Calculations on Ta2O5 [C2/m] with DFT (r2SCAN) yield a minimum tantalum–oxygen bond distance d_min of 1.86 Å. With DFT (r2SCAN), we obtain for Ca3Bi2O7 [Cmc2_1] a minimum bismuth–oxygen bond distance d_min of 2.18 Å and a minimum calcium–oxygen bond distance d_min of 2.27 Å.